DFT results

| Compound | Space group | Functional | Magnetic moment [μB per atom] |
|---|---|---|---|
| Ni<sub>9</sub>As | P4/m, tetragonal | PBE | 0.36 |
| Ba<sub>2</sub>Cd<sub>3</sub>Al | Cm, monoclinic | r²SCAN+rVV10 | 0.00 |